DFT results

[DFT (r2SCAN)] RuSi in Pm-3m, K migration by the vacancy mechanism, on Ru's site, paired with a vacancy of Ru: q_Bader(K) at the transition state = 0.48 e, μ(K) at the transition state = 0 μ_B, V_rel (saddle point) = 19.6 Å3, minimum K-Si distance at the transition state = 2.57 angstrom, minimum K-Ru distance at the transition state = 2.93 angstrom
[DFT (r2SCAN)] an extra K atom in amorphous ZrB2, relaxed from the largest voids, mean over sites (remark: a learned potential made the glass): Bader charge of K at rest = 0.51 e, Bader volume of K at its equilibrium site = 13.9 Å3, m_K at the local minimum = 0 μ_B, nearest-neighbor distance of K in the relaxed structure = 2.59 angstrom
[DFT (r2SCAN)] intermetallic RuTi in Pm-3m, cubic, K diffusion via vacancies, occupying the Ru lattice site, associated with a missing Ru atom: q_Bader(K) at the transition state = 0.38 e, μ(K) at the transition state = 0 μ_B, V_rel (saddle point) = 12.4 Å3, minimum K-Ti distance at the transition state = 2.56 angstrom, minimum K-Ru distance at the transition state = 2.99 angstrom